Calculated properties

[r2SCAN+rVV10] aminated monoclinic HfO2(001), with 3.8 bridging NH2 and 3.8 bridging OH per nm², reaction O-H* + HfCl4 → O-HfCl3* + HCl, 1.06 nm² cell (remark: this method missed its lab check on barriers; the slab has a lower form): surface reaction barrier starting from the adsorbed state = 1.17 eV, apparent barrier (transition state vs. separated reactants) = -1.23 eV